Computed values

Crystal; Symmetry; Functional; Result
F6ISbSe6; P2/c; r2SCAN+rVV10; "5p-projected electron count per I site in the occupied bands 4.8; occupied I 5p band center relative to the valence band maximum -1.63 eV; 2p-projected electron count per F site in the occupied bands 5.6; occupied F 2p band center relative to the valence band maximum -4.40 eV"
F5GeV; C2/c; r2SCAN+U; "2p-projected electron count per F site in the occupied bands 5.6; occupied F 2p band center relative to the valence band maximum -5.06 eV"
Fe2Ir3Rh; Cmcm; r²SCAN; "3d-projected electron count per Fe site in the occupied bands 6.5; iron 3d band centre (filled states only, Fermi level at zero) -3.35 eV; 4d-projected electron count per Rh site in the occupied bands 8.3; rhodium 4d band centre (filled states only, Fermi level at zero) -3.17 eV; 5d-projected electron count per Ir site in the occupied bands 7.9; iridium 5d band centre (filled states only, Fermi level at zero) -3.62 eV"
AgCrS4Ti; P2/m; r²SCAN; "3p-projected electron count per S site in the occupied bands 4.7; occupied S 3p band center relative to the valence band maximum -3.17 eV"
SrB2Se6; Cmc21; r2SCAN+rVV10; "2p-projected electron count per B site in the occupied bands 2.3; 4p-projected electron count per Se site in the occupied bands 4.3; occupied Se 4p band center relative to the valence band maximum -2.76 eV"
Fe6GeMn6Si3; R-3m; r²SCAN; "4p-projected electron count per Ge site in the occupied bands 3.3; germanium 4p band centre (filled states only, Fermi level at zero) -4.66 eV; 3p-projected electron count per Si site in the occupied bands 3.2; silicon 3p band centre (filled states only, Fermi level at zero) -4.61 eV"
Na3PaF8; Pm-3m; r²SCAN; "6d-projected electron count per Pa site in the occupied bands 1.3; occupied Pa 6d band center relative to the valence band maximum -2.75 eV; 5f-projected electron count per Pa site in the occupied bands 1.3; occupied Pa 5f band center relative to the valence band maximum -1.62 eV; 2p-projected electron count per F site in the occupied bands 5.5; occupied F 2p band center relative to the valence band maximum -1.43 eV"
C36H36N2Si2; P-1; r2SCAN+rVV10; "2p-projected electron count per N site in the occupied bands 3.7; occupied N 2p band center relative to the valence band maximum -6.15 eV; 1s-projected electron count per H site in the occupied bands 0.6; occupied H 1s band center relative to the valence band maximum -5.76 eV; 3p-projected electron count per Si site in the occupied bands 1.6; occupied Si 3p band center relative to the valence band maximum -3.98 eV"
K2MnS2; Ibam; r2SCAN+rVV10; "3p-projected electron count per K site in the occupied bands 6.0; occupied K 3p band center relative to the valence band maximum -13.71 eV; 3d-projected electron count per Mn site in the occupied bands 5.5; occupied Mn 3d band center relative to the valence band maximum -2.12 eV; 3p-projected electron count per S site in the occupied bands 5.2; occupied S 3p band center relative to the valence band maximum -2.07 eV"
Cr8Ta3Ti; P3m1; r²SCAN; "3d-projected electron count per Ti site in the occupied bands 2.8; titanium 3d band centre (filled states only, Fermi level at zero) -1.78 eV; 5d-projected electron count per Ta site in the occupied bands 3.9; tantalum 5d band centre (filled states only, Fermi level at zero) -2.38 eV; 3d-projected electron count per Cr site in the occupied bands 5.2; chromium 3d band centre (filled states only, Fermi level at zero) -2.06 eV"
Fr3H5Mg; I4/mcm; r2SCAN+rVV10; "1s-projected electron count per H site in the occupied bands 1.6; occupied H 1s band center relative to the valence band maximum -1.94 eV"
MoO12P2Zr2; Pbcn; r²SCAN; "4d-projected electron count per Zr site in the occupied bands 1.7; occupied Zr 4d band center relative to the valence band maximum -3.60 eV; 4d-projected electron count per Mo site in the occupied bands 3.4; occupied Mo 4d band center relative to the valence band maximum -4.11 eV; 3p-projected electron count per P site in the occupied bands 1.0; occupied P 3p band center relative to the valence band maximum -4.86 eV"
K3Pa2PuTe6; C2/m; r2SCAN+rVV10; "5f-projected electron count per Pu site in the occupied bands 5.6; plutonium 5f band centre (filled states only, Fermi level at zero) -0.71 eV; 5s-projected electron count per Te site in the occupied bands 1.7; tellurium 5s band centre (filled states only, Fermi level at zero) -11.53 eV; 5p-projected electron count per Te site in the occupied bands 4.6; tellurium 5p band centre (filled states only, Fermi level at zero) -3.16 eV"
CaGa2Mg3; C2/m; r²SCAN; "4s-projected electron count per Ga site in the occupied bands 1.5; gallium 4s band centre (filled states only, Fermi level at zero) -6.19 eV; 4p-projected electron count per Ga site in the occupied bands 3.5; gallium 4p band centre (filled states only, Fermi level at zero) -1.89 eV"
C10H7BF2N2O2; P-1; r2SCAN+rVV10; "2p-projected electron count per C site in the occupied bands 2.6; occupied C 2p band center relative to the valence band maximum -5.21 eV; 1s-projected electron count per H site in the occupied bands 0.7; occupied H 1s band center relative to the valence band maximum -6.30 eV; 2p-projected electron count per B site in the occupied bands 1.0; occupied B 2p band center relative to the valence band maximum -7.30 eV"
AgIn3La2; P3m1; r²SCAN; "5s-projected electron count per In site in the occupied bands 1.1; indium 5s band centre (filled states only, Fermi level at zero) -5.79 eV; 5p-projected electron count per In site in the occupied bands 2.2; indium 5p band centre (filled states only, Fermi level at zero) -2.11 eV"
AcFeTh2N5; I4/mcm; r²SCAN; "3d-projected electron count per Fe site in the occupied bands 6.0; iron 3d band centre (filled states only, Fermi level at zero) -4.37 eV; 6d-projected electron count per Ac site in the occupied bands 1.3; actinium 6d band centre (filled states only, Fermi level at zero) -3.21 eV; 5f-projected electron count per Ac site in the occupied bands 0.4; actinium 5f band centre (filled states only, Fermi level at zero) -2.68 eV"
CrLaMg2N4; Pmn21; r²SCAN; "5d-projected electron count per La site in the occupied bands 1.5; occupied La 5d band center relative to the valence band maximum -3.89 eV; 4f-projected electron count per La site in the occupied bands 0.2; occupied La 4f band center relative to the valence band maximum -3.02 eV; 3d-projected electron count per Cr site in the occupied bands 4.2; occupied Cr 3d band center relative to the valence band maximum -4.18 eV"
Ba2Ge3Pt4Sn; P-4m2; r²SCAN; "5p-projected electron count per Sn site in the occupied bands 2.8; tin 5p band centre (filled states only, Fermi level at zero) -3.30 eV; 4s-projected electron count per Ge site in the occupied bands 1.6; germanium 4s band centre (filled states only, Fermi level at zero) -8.71 eV; 4p-projected electron count per Ge site in the occupied bands 3.0; germanium 4p band centre (filled states only, Fermi level at zero) -3.47 eV"
AgAl4Ga3Sr2; P-4m2; r²SCAN; "3p-projected electron count per Al site in the occupied bands 2.3; aluminum 3p band centre (filled states only, Fermi level at zero) -3.16 eV"
BrGdH2O2; P21/m; r2SCAN+rVV10; "5d-projected electron count per Gd site in the occupied bands 1.2; occupied Gd 5d band center relative to the valence band maximum -3.19 eV; 4f-projected electron count per Gd site in the occupied bands 7.1; occupied Gd 4f band center relative to the valence band maximum -3.24 eV; 2p-projected electron count per O site in the occupied bands 4.9; occupied O 2p band center relative to the valence band maximum -3.37 eV"
Bi2O4Sr; R-3m; r2SCAN+rVV10; "6s-projected electron count per Bi site in the occupied bands 1.6; occupied Bi 6s band center relative to the valence band maximum -8.26 eV; 6p-projected electron count per Bi site in the occupied bands 1.5; occupied Bi 6p band center relative to the valence band maximum -3.15 eV; 2p-projected electron count per O site in the occupied bands 5.0; occupied O 2p band center relative to the valence band maximum -2.02 eV"
C10H10LiNO3; C2; r2SCAN+rVV10; "2p-projected electron count per C site in the occupied bands 2.7; occupied C 2p band center relative to the valence band maximum -5.37 eV; 2p-projected electron count per O site in the occupied bands 4.8; occupied O 2p band center relative to the valence band maximum -3.35 eV; 2p-projected electron count per N site in the occupied bands 3.4; occupied N 2p band center relative to the valence band maximum -6.29 eV"
C10H8ClN3O4; P-1; r2SCAN+rVV10; "2p-projected electron count per C site in the occupied bands 2.5; occupied C 2p band center relative to the valence band maximum -5.30 eV; 1s-projected electron count per H site in the occupied bands 0.7; occupied H 1s band center relative to the valence band maximum -5.44 eV; 2p-projected electron count per O site in the occupied bands 4.4; occupied O 2p band center relative to the valence band maximum -3.60 eV"